Compound  Space group  Case  Functional  Surface energy [J/m2]
Hf₄GeC₂  Cmcm  (023) surface  r2SCAN+rVV10  2.41